Calculated properties

Calculations on β-dysprosium dihydride with r2SCAN meta-GGA yield a highest vibration at Γ, without the longitudinal shift of 1150 cm⁻¹, a lowest optical vibration of 923 cm⁻¹ and a frequency of H in step with its own copies of 1040 cm⁻¹.